- Ga₂PdRhTi₂ (space group P6̄m2, No. 187): r2SCAN nearest-neighbour Pd–Ga distance 2.54 angstrom, nearest-neighbour Rh–Ga distance 2.54 angstrom, shortest Ti–Ti distance 2.54 angstrom
- SrLaZn10 (space group Pmmm): r2SCAN plasma frequency 4.65 eV, Fermi-surface rms average of v_F 6.68 ×10⁵ m/s, resistivity–mean free path product (ρλ) 16.5 ×10⁻¹⁶ Ω m², minimum unscreened plasma frequency 3.89 eV, ω_p,max 5.55 eV, ρλ product along the best axis 12.6 ×10⁻¹⁶ Ω m²
- SnIn₃Ag₄ (space group Pmm2, No. 25): r2SCAN plasma frequency 6.38 eV, Fermi-surface rms average of v_F 10.7 ×10⁵ m/s, resistivity–mean free path product (ρλ) 13.3 ×10⁻¹⁶ Ω m², minimum unscreened plasma frequency 5.33 eV, ω_p,max 6.98 eV, ρλ product along the best axis 11.4 ×10⁻¹⁶ Ω m²
- Gd₃LiSiS₇ (space group P6₃, No. 173): r2SCAN nearest-neighbour Si–S distance 2.10 angstrom, nearest-neighbour Li–S distance 2.55 angstrom, nearest-neighbour Gd–S distance 2.77 angstrom